DFT results

Compound, Case, Theory, Remark, Result
F-terminated amorphous SiO₂ (4.1 F nm⁻²), "C atom (bonded to 2 H, N and C) of intact adsorbed (3-aminopropyl)triethoxysilane, adsorption density 0.69 nm⁻²", HSE06 ΔSCF on r²SCAN+rVV10 geometries, "its lab check passed, but had no case like this; one small patch, and a learned potential made the glass; the surface is metastable, as it has a lower form", "C 1s core ionization energy (relative to the vacuum level of the surface with no adsorbate, calibrated using one experimental peak) 291.96 eV"
bare Ru(0001) surface, "C atom (bonded to 2 H, N and C) of intact adsorbed HNEtMe, adsorption density 0.99 nm⁻²", PBEsol ΔSCF on r²SCAN+rVV10 geometries, "its lab check passed, but had no case like this", "C 1s BE (vs. EF, one-point calibration to experiment) 285.65 eV"
"Al₂O₃ (amorphous, 7.2 surface OH per nm²)", "C atom (in a molecule with no bond to the surface; bonded to H, 2 C and Ru; C-C 1.44 to 1.52 Å, C-Ru 2.15 Å; one of 4 alike) of intact adsorbed (benzene)(1,3-cyclohexadiene)ruthenium, adsorption density 0.90 nm⁻²", r²SCAN ΔSCF on r²SCAN+rVV10 geometries, "its lab check passed, but had no case like this; one small patch, and a learned potential made the glass; the surface is metastable, as it has a lower form", "C 1s core ionization energy (relative to the vacuum level of the surface with no adsorbate, calibrated using one experimental peak) 288.59 eV"
pristine NiAl(110), "C atom (in a molecule with no bond to the surface; bonded to H, 2 C and Pt; one of 4 alike) of intact adsorbed Pt(MeCp)Me3, adsorption density 1.08 nm⁻²", r²SCAN ΔSCF on r²SCAN+rVV10 geometries, "its lab check passed, but had no case like this", "C 1s BE (vs. EF, one-point calibration to experiment) 284.54 eV"
hydroxyl-terminated hexagonal La₂O₃(0001) with a surface OH density of 10.0 nm⁻², "C atom (in C2H3O2; bonded to 2 O and C) of the adsorbed product of the step OH* + AcOH → OAc* + H2O, adsorption density 0.83 nm⁻²", HSE06 ΔSCF on r²SCAN+rVV10 geometries, "its lab check passed, but had no case like this; one of several forms of this termination; the surface is metastable, as it has a lower form; the product may have lower forms; a little less sure, as it converged slowly", "C 1s core ionization energy (relative to the vacuum level of the surface with no adsorbate, calibrated using one experimental peak) 292.87 eV"
surface-hydroxylated m-ZrO₂(-111) (4.5 OH_br/nm²), "C atom (bonded to 2 H, C and Al; C-C 1.54 Å, C-Al 1.98 Å) of intact adsorbed AlEt3, adsorption density 0.75 nm⁻²", HSE06 ΔSCF on r²SCAN+rVV10 geometries, "its lab check passed, but had no case like this; a bond of the surface opens", "C 1s core ionization energy (relative to the vacuum level of the surface with no adsorbate, calibrated using one experimental peak) 287.64 eV"
clean (001) face of HfO₂ in the monoclinic phase, "C atom (bonded to 2 H, O and C; one of 4 alike) of intact adsorbed Si(OEt)4, adsorption density 0.95 nm⁻²", PBEsol ΔSCF on r²SCAN+rVV10 geometries, "its lab check passed, but had no case like this; the surface is metastable, as it has a lower form; partly dissociated, with a bond stretched by over 18%; at best metastable, as a reacted form is lower", "C 1s core ionization energy (relative to the vacuum level of the surface with no adsorbate, calibrated using one experimental peak) 291.90 eV"
bare Cu(100) surface, "C atom (in C5MoO5; bonded to O and Mo, and to Cu of the surface; one of 4 alike) of reacted Mo(CO)6 (split into C5MoO5 (on Cu) and CO (on Cu)), adsorption density 0.99 nm⁻²", r²SCAN ΔSCF on r²SCAN+rVV10 geometries, "its lab check passed, but had no case like this; other products may be lower", "C 1s BE (vs. EF, one-point calibration to experiment) 285.97 eV"